Simulation summary

1. Hf2CSb (P63/mmc): HSE06 density of electronic states g(E) within roughly 0.2 eV on either side of the Fermi level 0.377 states/eV per atom, Voigt–Reuss–Hill shear modulus 58.59 GPa, modulus of elasticity (Hill average) 156.3 GPa, elastic stiffness coefficient c11 197.2 GPa, elastic stiffness coefficient c12 152.4 GPa, elastic stiffness coefficient c13 106.6 GPa
2. PbSn6Si3 (R3m): r2SCAN density of electronic states g(E) within roughly 0.2 eV on either side of the Fermi level 0.126 states/eV per atom, Voigt–Reuss–Hill shear modulus 26.81 GPa, modulus of elasticity (Hill average) 67.91 GPa, elastic stiffness coefficient c11 83.54 GPa, elastic stiffness coefficient c12 31.70 GPa, elastic stiffness coefficient c13 25.98 GPa
3. VTa5 (P4/mmm), +3% uniaxial deformation along [110], cell otherwise fixed: PBEsol density of electronic states g(E) within roughly 0.2 eV on either side of the Fermi level 1.477 states/eV per atom, energy relative to the unstrained structure 13.22 meV/atom, applied uniaxial stress (σ > 0 for tension) 7.829 GPa
4. Al3Rh2Mn (P4/mmm), ε_biax = +1.5% in the (001) plane: HSE06 density of electronic states g(E) within roughly 0.2 eV on either side of the Fermi level 0.229 states/eV per atom, spin polarisation in the vicinity of the Fermi level -21.78 %, largest on-site spin moment 3.744 μ_B, energy relative to the unstrained structure 4.838 meV/atom, average in-plane normal stress (+ tensile, − compressive) 3.353 GPa